Calculated properties

[r2SCAN+rVV10] RuAsSe (#4): directionally averaged hole effective mass (harmonic mean) = 0.850 m0
[HSE06 hybrid DFT] Sr2Pb4Te3Se3 (#12): directionally averaged hole effective mass (harmonic mean) = 0.226 m0, ΔE_mix vs. Immm SrPb2Te3 and Immm SrPb2Se3 = 18.31 meV atom⁻¹
[vdW-DF] K2PbMoWO8 (#160): directionally averaged hole effective mass (harmonic mean) = 1.299 m0
[r2SCAN meta-GGA] RbKNaLiTe2 (#25) (remark: doubtful): directionally averaged hole effective mass (harmonic mean) = 1.024 m0
[TPSS] Hf3ZrS2Se6 (#6): directionally averaged hole effective mass (harmonic mean) = 0.274 m0
[r2SCAN meta-GGA] Cu2HfSe3 (#12): directionally averaged hole effective mass (harmonic mean) = 0.509 m0
[HSE06 hybrid DFT] CdAl4Sb3AsSe (Pm): directionally averaged hole effective mass (harmonic mean) = 0.257 m0, median optical transition energy = 4.481 eV
[DFT (PBEsol)] Cs2Tl3I4Br (#12): directionally averaged hole effective mass (harmonic mean) = 0.753 m0, ΔE_mix vs. C2/m Cs2Tl3I5 and C2/m Cs2Tl3Br5 = -1.799 meV atom⁻¹
[DFT (PBEsol)] ScAlV2O8 (#119): directionally averaged hole effective mass (harmonic mean) = 2.417 m0
[r2SCAN meta-GGA] Zn3BiI3 (Pm): directionally averaged hole effective mass (harmonic mean) = 0.152 m0
[r2SCAN meta-GGA] Cu2HgSiSeSTe2 (Cm): directionally averaged hole effective mass (harmonic mean) = 0.269 m0, ΔE_mix vs. Fmm2 Cu2HgSiS2Te2 and Fmm2 Cu2HgSiSe2Te2 = -1.897 meV atom⁻¹
[TASK] BaSrZrMnO6 (F-43m) (remark: not the ground state; doubtful): directionally averaged hole effective mass (harmonic mean) = 1.254 m0
[DFT (PBEsol)] Mg2ZnS2Se (#107) (remark: doubtful): directionally averaged hole effective mass (harmonic mean) = 0.548 m0
[LAK] Mg2Cd3SSe4 (#160): directionally averaged hole effective mass (harmonic mean) = 0.476 m0
[rev-vdW-DF2] BaPb3O4 (#6): directionally averaged hole effective mass (harmonic mean) = 0.926 m0
[DFT (PBEsol)] BaZrWN4 (#11) (remark: doubtful): directionally averaged hole effective mass (harmonic mean) = 1.281 m0
[HSE06 hybrid DFT] GaSeTe (#1): directionally averaged hole effective mass (harmonic mean) = 0.387 m0
[TASK] KPb2C2O6F (#194): directionally averaged hole effective mass (harmonic mean) = 3.366 m0
[DFT-LDA] Sn4Ge4Se5Te3 (#6), 2D sheet, 2L (remark: doubtful: the cells may differ in a second way, such as a distortion that only some of them made, so their differences needn't come from the stated change): directionally averaged hole effective mass (harmonic mean) = 0.254 m0
[r2SCAN meta-GGA] CsInBr2 (C2/c): directionally averaged hole effective mass (harmonic mean) = 0.795 m0
[r2SCAN meta-GGA] CaBiSe2Br (#12): directionally averaged hole effective mass (harmonic mean) = 1.775 m0
[DFT-LDA] Na2Pb2S3 (#12) (remark: doubtful): directionally averaged hole effective mass (harmonic mean) = 0.402 m0
[r2SCAN meta-GGA] ScBiGa4Al2N8 (Pm): directionally averaged hole effective mass (harmonic mean) = 0.824 m0, median optical transition energy = 6.252 eV, ΔE_mix vs. Ama2 BiGa2AlN4 and Ama2 ScGa2AlN4 = 11.87 meV atom⁻¹
[r2SCAN meta-GGA] ZnGa4As4S (#160): directionally averaged hole effective mass (harmonic mean) = 0.164 m0
[HSE06 hybrid DFT] Cd2SPo (#122): directionally averaged hole effective mass (harmonic mean) = 0.174 m0
[N12] Hf4Pt4AlInSb2 (#82): directionally averaged hole effective mass (harmonic mean) = 0.516 m0, ΔE_mix vs. I-42d Hf2Pt2InSb and I-42d Hf2Pt2AlSb = -0.133 meV atom⁻¹
[PBEsol+D3] In4AlGa3S6Se2, 2D sheet: directionally averaged hole effective mass (harmonic mean) = 3.746 m0
[optB88-vdW] Ba2CaF6 (Immm) (remark: doubtful): directionally averaged hole effective mass (harmonic mean) = 4.551 m0
[r2SCAN meta-GGA] YScInN3 (#59) (remark: doubtful): directionally averaged hole effective mass (harmonic mean) = 0.587 m0
[DFT (PBEsol)] ZnCdSi2As4 (#5): directionally averaged hole effective mass (harmonic mean) = 0.152 m0, ΔE_mix vs. I-42d ZnSiAs2 and I-42d CdSiAs2 = 9.168 meV atom⁻¹
[r2SCAN meta-GGA] Rb2SnZn2Te4 (#12) (remark: doubtful): directionally averaged hole effective mass (harmonic mean) = 0.725 m0
[r2SCAN meta-GGA] Ti2FePdSb2 (#122): directionally averaged hole effective mass (harmonic mean) = 0.705 m0